compound & symmetry & system & theory & result \\
\hline
AgMgF5 & Imma & - & r²SCAN & net magnetization 0.0 μB/atom \\
Rh3Sn2Bi & P6/mmm & - & r²SCAN & mean atomic volume 20 Å³ per atom \\
Ta$_{3}$Nb & Pm$\bar{3}$n & (111) face & r²SCAN & WF 3.8 eV \\
monoclinic CuNb2O6 & P21/c & - & derived from displacements and Berry phases for the dielectric response (r2SCAN+U) & ω$_{min}$ of the polar optical modes 73 cm-1 \\
TlPdF5 & P212121 & - & r²SCAN & net magnetization 0.0 μB/atom \\
spinel tin nitride & Fd$\bar{3}$m & - & Meep, on r2SCAN with the gap of HSE06 & extinction ratio of the wire-grid polariser at a wavelength of 193 nm 45.7 dB; wire grid polarizer transmission (193 nm) 16 % \\
CuAu2TaTe4 & P-42m & temperature: 300 & derived from AMSET without the carriers' screening of phonons (r2SCAN's bands fitted to HSE06's, with spin-orbit coupling), and from the phonons' Boltzmann equation (r2SCAN) & peak p-type ZT at 600 K with the lattice thermal conductivity scaled from 300 K 0.78 \\
K5NaNi4O8 & Amm2 & - & r2SCAN+U & volumetric mass density 3.41 g cm⁻³ \\